Calculations on the second transition state in the aqueous cleavage of the Ti-N bond of TiF3-NHTi(OH)3 (a cluster model of the oxidised surface of a nitride of Ti) by HF with H3O⁺ (3 further explicit waters, etchant at 1 mol/L, its parts already together, a path on which the metal first binds the new group; at this point: H transfer) with ωB97M-V/SMD//B3LYP-D4 yield a Ti(central)–N(leaving) Wiberg index of 0.41, an IAO-derived charge of the titanium center of 1.60 e and a q_IAO(leaving N) of -0.91 e.